First-principles data

Crystal  Space group  Method  Lowest optical phonon at the zone centre (negative if imaginary) [cm⁻¹]
TlCdRhI6  P312  HSE06  14.41